First-principles data

When orthorhombic Ba2 Bi3 Li1 O12 Sr2 (Fmmm, orthorhombic) is calculated with r²SCAN, the ΔE_f is -2.0 eV/atom. When the (100) surface of BaAg2AlSe4 (I222) (10.4 Å film) is calculated with r²SCAN, the average distance from each atom to its closest neighbor is 2.555 Å and the minimum nearest-neighbour distance is 2.375 Å.